Computed values

We ran hybrid DFT (HSE06) on a Ga atom (bonded to 1 O at 1.82 Å and 2 As at 2.37 to 2.38 Å; 0.0 Å from the defect's centre; 0.9 Å into the GaAs from the interface) at a Ga dangling bond (backed by two As and one O) (charge +1; 0.9 Å into the GaAs from the interface) in a stack of overlayer of Al2O3 on (001)-oriented GaAs terminated by gallium atoms (remark: one small model of the interface) and found that its q_Ga (IAO, ground state) is 0.59 e. When a Ga atom (bonded to 3 O at 1.92 to 1.99 Å and 1 Hf at 3.13 Å; 1.5 Å from the defect's centre; 0.5 Å into the amorphous InGaZn4O7 from the interface) at an O vacancy (charge 0; 0.6 Å into the amorphous InGaZn4O7 from the interface) in a stack of all-amorphous HfO2-on-InGaZn4O7 stack is calculated with hybrid DFT (HSE06) (remark: one small model of the interface), the q_Ga (IAO, ground state) is 0.23 e. We ran hybrid DFT (HSE06) on a Ga atom (bonded to 1 O at 1.91 Å, 2 N at 1.92 to 1.93 Å and 1 F at 1.95 Å; bonded to the added F; 0.6 Å into the GaN from the interface at the Ga face (0001) of GaN) at an N vacancy with added F (charge 0; 0.4 Å into the GaN from the interface at the Ga face (0001) of GaN) in a stack of Al2O3 on GaN(0001) (remark: one small model of the interface; the glass has partly ordered) and found that its q_Ga (IAO, ground state) is 1.02 e. We ran hybrid DFT (HSE06) on a Ga atom (bonded to 4 O at 1.80 to 1.90 Å; 2.4 Å from the defect's centre; 6.8 Å into the amorphous InGaZnO4 from the interface) at an O vacancy with added 2 H (charge +4; 5.5 Å into the amorphous InGaZnO4 from the interface) in a stack of amorphous HfO2 on amorphous InGaZnO4 (remark: one small model of the interface; includes a wider rearrangement of the stack; atoms move off their sites; the passivant doesn't stay bonded at the defect) and found that its q_Ga (IAO, ground state) is 1.08 e. When a Ga atom (bonded to 3 N at 1.93 to 1.96 Å; 1.9 Å from the defect's centre; 4.4 Å into the GaN from the interface) (the higher in binding energy of 2 such) at an N vacancy (charge +1; 3.4 Å into the GaN from the interface) in a stack of SiO2 on (1-100)-oriented GaN is calculated with hybrid DFT (HSE06) (remark: one small model of the interface), the q_Ga (IAO, ground state) is 0.65 e. We ran hybrid DFT (HSE06) on a Ga atom (bonded to 4 O at 1.85 to 1.87 Å; 3.8 Å from the defect's centre; 3.6 Å into the amorphous In3GaZn2O8 from the interface) at an O vacancy with added 2 H (charge +2; 1.3 Å into the amorphous In3GaZn2O8 from the interface) in a stack of all-amorphous HfO2-on-In3GaZn2O8 stack (remark: one small model of the interface) and found that its q_Ga (IAO, ground state) is 1.05 e.